Simulation summary

hexagonal ordered RuSn$_{0.5}$Si$_{0.5}$ (P$\bar{6}$m2, No. 187), on the lattice of Fe2SnSi by DFT-LDA -> density of states within about 0.4 eV of the Fermi energy 1.069 states/eV per atom
NbWCo4 (P-6m2), +2.4% shear strain between [0001] and [1-100] by r²SCAN -> density of states within about 0.4 eV of the Fermi energy 1.407 states/eV per atom, E(ε) − E(0) 2.063 meV atom⁻¹, tangential stress 2.281 GPa
monoclinic Ba$_{2}$Sc$_{4}$ZrNbO$_{12}$ (Pm, No. 6) by GGA-PBEsol (remark: doubtful) -> density of states within about 0.4 eV of the Fermi energy 0.141 states/eV per atom
trigonal Sn$_{6}$N (P$\bar{3}$1c, No. 163) by rev-vdW-DF2 (remark: doubtful) -> density of states within about 0.4 eV of the Fermi energy 0.552 states/eV per atom